Within GW (G0W0 from r²SCAN), BaSr3O8 in Fmmm (-2% uniaxial strain along [001]) is found to have a computed smallest valence-to-conduction band gap at the same k-point of 5.053 eV.

As measured, unstrained FeCo (CuZn type, Pm-3m) has a saturation moment per atom of 2.35 μB (0 K, ordered state). Within PBEsol, B2 FeCo (+1.6% [001] uniaxial strain, lateral dimensions fixed) is found to have a net magnetization of 2.25 Bohr magnetons per atom.

Within LDA, GaPd2Zr in P63/mmc is found to have an electronic density of states near the Fermi level (within about 0.2 eV) of 0.615 states/eV per atom.

Within LDA, Ca2OF2 in P-3m1 (remark: doubtful) is found to have a hole effective mass m_h* harmonically averaged over directions of 2.264 mₑ.